1. InGaNAs in Pmm2: DFT-PBE D(E) averaged from about 0.4 eV below to about 0.4 eV above E$_F$ 0.248 states/eV per atom